| Crystal | Space group | Case | Method | Remark | Result |
|---|---|---|---|---|---|
| NbRu3 | - | (0001) film, about 9 Å thick, with Pt for the outermost Ru | mTASK | doubtful | density of states within about 0.2 eV of the Fermi level 0.584 states/eV per atom |
| AsMnSe | - | thin film exposing the (001) face, about 8 Å thick (on the ordered crystal's own axes), with Bi for the outermost As | DFT-PBEsol | - | density of states within about 0.2 eV of the Fermi level 0.396 states/eV per atom; spin polarisation near the Fermi level 8.57 %; largest spin moment on one atom 3.025 μB |
| MnAg3Se4 | I-42m | (100) surface, 14.6 Å film | AM05 | - | density of states within about 0.2 eV of the Fermi level 0.451 states/eV per atom; spin polarisation near the Fermi level 51.91 %; largest spin moment on one atom 3.179 μB |
| Pd-Cu compound Pd7Cu5 | #12 | (100)-oriented surface, 7.2 Å film | vdW-DF-cx | doubtful: the cells may differ in a second way, such as a distortion that only some of them made, so their differences needn't come from the stated change | density of states within about 0.2 eV of the Fermi level 1.422 states/eV per atom |
| WMo | Amm2 | - | AM05 | - | density of states within about 0.2 eV of the Fermi level 0.543 states/eV per atom |
| Cr-Ir compound CrIr2 | #189 | (10-10)-oriented surface, 12.4 Å film | BLYP | - | density of states within about 0.2 eV of the Fermi level 1.065 states/eV per atom; spin polarisation near the Fermi level 8.51 %; largest spin moment on one atom 2.370 μB |
| IrNiGe2 | Pmc21 | - | TASK | - | density of states within about 0.2 eV of the Fermi level 0.270 states/eV per atom |
| Ti3Co2Cu3 | P-62m | - | WC | - | density of states within about 0.2 eV of the Fermi level 0.648 states/eV per atom |
| Au-Cu compound Au5Cu | #189 | (10-10)-oriented surface, 8.5 Å film | DFT-HSE06 | doubtful | density of states within about 0.2 eV of the Fermi level 0.222 states/eV per atom |
| CNNb2 | #44 | (100)-oriented surface, 7.4 Å film | DFT-PBEsol | - | density of states within about 0.2 eV of the Fermi level 0.712 states/eV per atom |
| La-Au-Ga-Al compound LaAuGaAl2 | - | thin film exposing the (100) face, about 9 Å thick ({100} on the underlying tetragonal axes), with Sn for the outermost Al | WC | - | density of states within about 0.2 eV of the Fermi level 0.432 states/eV per atom |
| In-Ga-Al compound InGa4Al | #12 | (100)-oriented surface, 13.5 Å film | mBEEF | doubtful | density of states within about 0.2 eV of the Fermi level 0.355 states/eV per atom |
| silver sulfide (AgS2) | #205 | (001)-oriented surface, 6.1 Å film | vdW-DF-cx | - | density of states within about 0.2 eV of the Fermi level 0.811 states/eV per atom |
| CaFeNP | #129 | (100)-oriented surface, 5.4 Å film | DFT-PBEsol | - | density of states within about 0.2 eV of the Fermi level 0.452 states/eV per atom; spin polarisation near the Fermi level -29.12 %; largest spin moment on one atom 1.505 μB |
| La-Ir-Zn compound La5Ir2Zn5 | #12 | (100)-oriented surface, 17.2 Å film | HSE12s | - | density of states within about 0.2 eV of the Fermi level 0.742 states/eV per atom |
| Mo4S8Se2Ti | #8 | two-dimensional crystal, 2 layers | r²SCAN+D3(BJ) | - | density of states within about 0.2 eV of the Fermi level 0.294 states/eV per atom |